According to r2SCAN meta-GGA, TiTa2NbO8 [Immm] has a DOS near EF (about ±0.4 eV) of 0.497 states/eV per atom.

According to GGA-PBEsol, CrTiCN [Cm] has a DOS near EF (about ±0.4 eV) of 0.400 states/eV per atom and a largest atomic spin magnetic moment of 1.722 Bohr magnetons.